compound & symmetry & case & theory & remark & result \\
\hline
Ga$_5$Mg$_2$ & I4/mmm, No. 139 & neutral Mg-site vacancy (V$_{\mathrm{Mg}}$), cell size N$_{atoms}$ = 28 & DFT (PBEsol) & - & density of states within about 0.4 eV of the Fermi level 0.308 states/eV per atom \\
Ga$_4$In$_4$P$_7$As & Cm, No. 8 & Cd-for-In substitution (Cd$_{\mathrm{In}}$) (site 1 of 4), 1 of 12 replaced & MGGAC & - & calculated widest gap near the Fermi level 1.682 eV; calculated gap between filled and empty levels 0.000 eV \\
RhPd6Ni & P4/mmm & Co substituting for Rh, 1 in 4 & r2SCAN meta-GGA & - & density of states within about 0.4 eV of the Fermi level 1.081 states/eV per atom; spin polarisation near the Fermi level -49.58 %; net spin moment of the cell 18.92 μB; largest spin moment on one atom 2.381 μB \\
GaCuZr & P$\bar{6}$m2, No. 187 & Sc-for-Zr substitution (Sc$_{\mathrm{Zr}}$) (site 1 of 2), 1 of 12 replaced & BEEF-vdW & - & substitution energy -0.12 eV \\
Nb$_3$Ti$_2$N$_5$ & C2/m, No. 12 & (010) facet, d$_{slab}$ = 8.6 Å & HSE06 hybrid DFT & - & work function 2.64 eV \\
Al$_2$GaCuIr$_2$Ti$_3$ & Amm2, No. 38 & neutral Ga on the Ir site (Ga$_{\mathrm{Ir}}$), cell size N$_{atoms}$ = 27 & HSE06 hybrid DFT & - & density of states within about 0.4 eV of the Fermi level 0.394 states/eV per atom \\
Mo$_6$Nb$_5$Ta & C2/m, No. 12 & - & r2SCAN meta-GGA & - & lattice constant a 7.885 Å; lattice constant b 13.64 Å; lattice constant c 4.557 Å \\
CuRu$_4$Nb$_3$ & I4/mmm, No. 139 & (100) facet, d$_{slab}$ = 4.4 Å & r2SCAN+rVV10+SOC & doubtful & density of states within about 0.2 eV of the Fermi level 0.688 states/eV per atom \\
SrMn2SiGe & Cmcm & - & HSE06 hybrid DFT & - & calculated band gap 0.00 eV \\
Zn$_5$CdS$_3$Se$_3$ & R3, No. 146 & neutral S-site vacancy (V$_{\mathrm{S}}$) (site 1 of 3), cell size N$_{atoms}$ = 24 & AM05 & - & calculated widest gap near the Fermi level 1.486 eV; calculated gap between filled and empty levels 1.486 eV \\
YTeO & Cmce, No. 64 & - & r2SCAN meta-GGA & - & energy of formation -2.50 eV per atom \\
Al$_3$Pt$_2$ & P$\bar{3}$m1, No. 164 & - & OFR2 & - & density of states within about 0.4 eV of the Fermi level 0.188 states/eV per atom \\